We ran PW91 on monoclinic Ge3Si5 (Cm) (remark: doubtful: it includes the strain energy of another functional's geometry) and found that its ΔEf is 0.10 eV per atom.
We ran DFT-LDA on a 2D sheet of rhombohedral IPZn2 (R3m) (number of layers: 1) (remark: doubtful: it includes the strain energy of another functional's geometry) and found that its ΔEf is -0.33 eV per atom.
We ran MACE-MPA-0 (machine-learned potential) on trigonal Al2Ge2La (P-3m1) and found that its ΔEf is -0.48 eV per atom.
When orthorhombic MgO2Zn (Pmmn) is calculated with PBE+D3(BJ) (remark: doubtful: it includes the strain energy of another functional's geometry), the ΔEf is -2.08 eV per atom.